Computed values

According to CCSD(T)//ωB97X-D3(BJ), gaseous B(OEt)3 (name: triethoxyborane (TEB)) (remark: not checked against measurements) has a vertical IE of 10.35 eV and an AIE of 9.88 eV.
At the B2GP-PLYP-D3(BJ)//ωB97X-D3(BJ) level, gaseous Co(tBu-dad)2 (name: bis(1,4-di-tert-butyl-1,4-diazabutadiene)cobalt) (remark: not checked against measurements) shows a vertical IE of 5.59 eV, an AIE of 5.34 eV, a VEA of 0.33 eV, an AEA of 0.70 eV and an anion VDE of 0.85 eV.
At the CCSD(T)//ωB97X-D3(BJ) level, gaseous BCl(NMe2)2 (name: chlorobis(dimethylamino)borane) shows a vertical IE of 8.23 eV.
According to r²SCAN-D4//ωB97X-D3(BJ), gaseous Fe(CO)3(PF3) (name: tricarbonyl(trifluorophosphine)iron) (remark: not checked against measurements; a ground state's spin is unsure) has a vertical IE of 8.55 eV, an AIE of 7.73 eV and an AEA of 2.72 eV.
According to PBE0-D3(BJ)//ωB97X-D3(BJ), gaseous Cr(CO)4(NCMe) (name: (acetonitrile)tetracarbonylchromium) (remark: not checked against measurements; the double hybrid and the other functionals disagree) has a vertical IE of 7.12 eV and a VEA of 1.04 eV.
According to CCSD(T)//ωB97X-D3(BJ), gaseous MgCpCl (name: chloro(cyclopentadienyl)magnesium) (remark: not checked against measurements) has a vertical IE of 9.31 eV, an AIE of 8.86 eV, an AEA of 0.30 eV and an anion VDE of 1.16 eV.
According to PBE0-D3(BJ)//ωB97X-D3(BJ), gaseous Hf(NMe2)3(OAc) (name: (acetato)tris(dimethylamido)hafnium) (remark: not checked against measurements) has a vertical IE of 7.13 eV and an AIE of 6.59 eV.
According to B2GP-PLYP-D3(BJ)//ωB97X-D3(BJ), gaseous SbH2(NEt2) (name: (diethylamido)dihydridoantimony) (remark: not checked against measurements) has a vertical IE of 8.02 eV.
At the CCSD(T)//ωB97X-D3(BJ) level, gaseous Ta(SiH3)Cl4 (name: tetrachloro(silyl)tantalum) (remark: not checked against measurements) shows a vertical IE of 9.58 eV, an AIE (cation rearranges) of 8.03 eV, a VEA of 1.92 eV, an AEA of 2.40 eV and an anion VDE of 2.78 eV.
At the CCSD(T)//ωB97X-D3(BJ) level, gaseous InCl(OtBu) (name: (tert-butoxo)chloroindium) (remark: not checked against measurements) shows a vertical IE of 8.26 eV, a VEA of 2.37 eV, an AEA of 3.03 eV and an anion VDE of 3.58 eV.
According to CCSD(T)//ωB97X-D3(BJ), gaseous SeMe(NiPr2) (name: (diisopropylamido)(methyl)selenium) (remark: not checked against measurements) has a vertical IE of 7.87 eV, an adiabatic electron affinity (optimised anion fragmented but still loosely held together) of 0.19 eV and an E(neutral) − E(anion) at the optimised anion geometry (weakly bound fragments) of 2.16 eV.
At the ωB97M-V//ωB97X-D3(BJ) level, gaseous CoCp(PMe3) (name: (cyclopentadienyl)(trimethylphosphine)cobalt) (remark: not checked against measurements) shows a vertical IE of 5.99 eV and an AIE of 5.80 eV.
According to r²SCAN-D4//ωB97X-D3(BJ), gaseous YCl2(OtBu) (name: (tert-butoxo)dichloroyttrium) (remark: not checked against measurements) has a vertical IE of 9.45 eV, an AIE of 8.97 eV, a VEA of 1.06 eV, an AEA of 1.17 eV and an anion VDE of 1.34 eV.
According to PBE0-D3(BJ)//ωB97X-D3(BJ), gaseous NbCl5(OMe2) (name: pentachloro(dimethyl ether)niobium) (remark: not checked against measurements) has a vertical IE of 10.08 eV, an AIE of 9.39 eV, a VEA of 2.50 eV, an AEA of 2.88 eV and an anion VDE of 3.11 eV.
According to r²SCAN-D4//ωB97X-D3(BJ), gaseous Sb(NHMe)3 (name: tris(methylamido)antimony) (remark: not checked against measurements) has a vertical IE of 7.50 eV and an AIE of 7.29 eV.
At the CCSD(T)//ωB97X-D3(BJ) level, gaseous WMe6 (name: hexamethyltungsten) (remark: not checked against measurements) shows a vertical IE of 8.74 eV, an AIE (cation rearranges) of 6.15 eV, an AEA of 1.65 eV and an anion VDE of 1.77 eV.
At the r²SCAN-D4//ωB97X-D3(BJ) level, gaseous MoCl5(NiPr2) (name: pentachloro(diisopropylamido)molybdenum) (remark: not checked against measurements; this method's vertical and adiabatic electronic energies are in an impossible order, so at least one is poor) shows a vertical IE of 8.12 eV, an AEA of 4.06 eV and an anion VDE of 3.88 eV.
At the CCSD(T)//ωB97X-D3(BJ) level, gaseous AlCl(NiPr2) (name: chloro(diisopropylamido)aluminium) (remark: not checked against measurements) shows a vertical IE of 7.77 eV, an AIE of 6.25 eV, a VEA of 1.27 eV, an AEA of 1.77 eV and an anion VDE of 2.21 eV.
According to PBE0-D3(BJ)//ωB97X-D3(BJ), gaseous Se(NEtMe)2 (name: bis(ethylmethylamido)selenium) (remark: not checked against measurements) has a vertical IE of 7.64 eV, an adiabatic electron affinity (optimised anion fragmented but still loosely held together) of 0.11 eV and an E(neutral) − E(anion) at the optimised anion geometry (weakly bound fragments) of 2.01 eV.
According to PBE0-D3(BJ)//ωB97X-D3(BJ), gaseous LaCl2(NHtBu) (name: (tert-butylamido)dichlorolanthanum) (remark: not checked against measurements) has a vertical IE of 8.41 eV, an AIE (cation rearranges) of 7.66 eV, a VEA of 0.91 eV, an AEA of 0.99 eV and an anion VDE of 1.11 eV.
According to CCSD(T)//ωB97X-D3(BJ), gaseous Mg(OH)(OtBu) (name: (tert-butoxo)(hydroxo)magnesium) (remark: not checked against measurements) has a vertical IE of 9.46 eV, an AIE of 8.96 eV, an AEA of 0.38 eV and an anion VDE of 1.21 eV.
According to B2GP-PLYP-D3(BJ)//ωB97X-D3(BJ), gaseous BCpMe2 (name: (cyclopentadienyl)dimethylborane) (remark: not checked against measurements) has a vertical IE of 8.40 eV, an AIE of 8.05 eV, an AEA of -0.07 eV and an anion VDE of 0.55 eV.
According to ωB97M-V//ωB97X-D3(BJ), gaseous BMe2(acac) (name: (acetylacetonato)dimethylborane) (remark: not checked against measurements) has a vertical IE of 8.70 eV, an AIE of 8.02 eV, a VEA of 0.16 eV, an AEA of 0.55 eV and an anion VDE of 0.80 eV.
According to CCSD(T)//ωB97X-D3(BJ), gaseous TiF4(NCMe) (name: (acetonitrile)tetrafluorotitanium) (remark: not checked against measurements) has a vertical IE of 13.68 eV, an AIE (cation rearranges) of 11.21 eV and a VEA of 0.02 eV.
At the B2GP-PLYP-D3(BJ)//ωB97X-D3(BJ) level, gaseous PMe2(SiMe3) (name: dimethyl(trimethylsilyl)phosphine) (remark: not checked against measurements) shows a vertical IE of 7.97 eV and an AIE of 7.21 eV.